DFT results

Q: What does r2SCAN give for cubic GdCu5?
A: The Re(ε) at 633 nm is -4.5 and the imaginary relative permittivity (2nk) at 633 nm is 23.